Calculated properties

Task: estimate the DLPNO-CCSD(T)/CBS//B3LYP-D4 plus ωB97M-V/SMD solvation with no outer waters and a literature proton hydration energy result for the aqueous equilibrium [Cd(C2H7NO)(H2O)4]²⁺ + H2O ⇌ [Cd(C2H7NO)(OH)(H2O)4]⁺ + H⁺ (ligand, in any protonation state: ethanolamine) (remark: the same calculation in ωB97M-V/SMD missed its lab check; the method's mean absolute error on like measurements is 4.4 log units).
Answer: pK_a at 25 °C 13.2